{"compound": "GaSiBr3", "space_group": "P2_1/m, no. 11", "method": "r2SCAN", "formation enthalpy [eV/atom]": -0.7}
{"compound": "cubic boron monoarsenide", "method": "DD-r²SCANH with spin-orbit coupling", "DD-r2SCANH minimum direct gap minus fundamental gap [eV]": 2.00}